Calculated properties

Q: What does DFT-PBEsol give for the neutral Pd vacancy (next to 4 Se and 2 Sn) in Pd₂SnSe₃ in P3̄ (36-atom cell, from the pure elements)?
A: The energy of formation is 1.1 eV.